Calculated properties

RPBE ΔSCF on r2SCAN+rVV10 geometries predicts that a surface Ta atom (bonded to 5 N, and to F of the adsorbate; 0.5 Å below the adsorbate-free surface's top heavy atom; one of 2 alike) beside reacted NF3 (split into N (on Ta) and 3 × F (on Ta)) on bare cubic TaN(100), distorted (coverage 0.65 per nm²) (remark: its lab check passed, but had no case like this; the thin slab distorts; the surface is metastable, as it has a lower form; the slab is probably too thin, so it may be 0.4 eV off; its calibration, in a metal, may not carry over; other products may be lower) has a core-level Ta 4f7/2 binding energy (from the Fermi level, calibrated to one measured line) of 24.12 eV.